First-principles data

LDA gives a (112̄0)-oriented surface of NiFe in P6̄m2, hexagonal (film thickness 8.6 Å) a net magnetic moment of 1.65 μB/atom.
PBEsol gives Zr₃TiO₈ in I4̄2m, tetragonal a highest zone-centre vibration of the computed cell of 728.3 cm⁻¹.
r2SCAN gives the (110) surface of vacancy-ordered double perovskite Cs2SnCl6 in Fm-3m (7.3 Å film) an electron affinity of 4.01 eV.
r2SCAN predicts that a (101̄0)-oriented surface of hexagonal nickel(II) selenide in P6₃/mmc, hexagonal (film thickness 9.5 Å) has a density of states within about 0.2 eV of the Fermi level of 0.596 states/eV per atom.